NbCu2Zn3 (P4/mmm, No. 123), substitutional cadmium impurity at the zinc site (14-fold site), 1-in-12 replacement | HSE06 | substitution energy 0.38 eV
Be2Sn2P3As (C2, No. 5) | DD-PBE0 | theoretical widest gap near the Fermi level 1.287 eV | theoretical gap between filled and empty levels 1.287 eV
MgHfZn (P4/nmm, No. 129), (100) surface, 6.4 Å thick | r2SCAN | surface energy 1.51 J/m²
copper germanium telluride (Cm, No. 8), substitutional niobium impurity at the germanium site, 1-in-5 replacement | r2SCAN | lattice constant a 7.335 Å | lattice constant b 12.67 Å | lattice constant c 4.283 Å | mean distance from the doped site to its 4 nearest neighbours 2.655 Å | change in volume per atom 0.591 %
NbAu2 (Cmcm, No. 63), substitutional platinum impurity at the gold site, 1-in-24 replacement | vdW-DF (remark: doubtful: it includes the strain energy of another functional's geometry) | substitution energy -1.07 eV
V3Ag2SbS6 (P31m, No. 157), substitutional chlorine impurity at the sulfur site (3-fold site), 1-in-18 replacement | MACE-MPA-0 (machine-learned potential) | substitution energy 0.19 eV
Y5Se5S2 (C2/m), Te substituting for S, 1 in 6 | r2SCAN+SOC | density of states within about 0.4 eV of the Fermi level 0.193 states/eV per atom
Zr4PtGa3 (Pmm2, No. 25), substitutional gold impurity at the platinum site, 1-in-4 replacement | HSE06 | density of states within about 0.4 eV of the Fermi level 0.493 states/eV per atom
hexagonal lanthanum oxysulphide (P-3m1, No. 164), (11-20) surface, 8.0 Å thick | PET-OMat-S (machine-learned potential) | surface energy 0.81 J/m²
TaNbMnRu3 (I4/mmm, No. 139) | AM05 | magnetic moment 0.73 μB per atom
K3Ta2NbO9 (Cmmm, No. 65), neutral oxygen-site vacancy (site 2 of 4), 30-atom host supercell, chemical potentials taken from the elemental phases | r2SCAN+rVV10 | formation energy 6.24 eV
V6Ga2C (I4/mmm, No. 139), neutral vanadium-on-gallium antisite defect, cell size N_atoms = 36 | PBEsol (remark: doubtful: the average over energy may be far from the value at the Fermi level itself, and can even change the other way) | density of states within about 0.4 eV of the Fermi level 0.822 states/eV per atom